TlAgCo2Cl6 (space group C2/c) by r²SCAN+U+rVV10 -> mean Bader charge (Tl) 0.77 e, mean Bader charge (Ag) 0.64 e, mean Bader charge (Co) 1.23 e, mean Bader charge (Cl) -0.64 e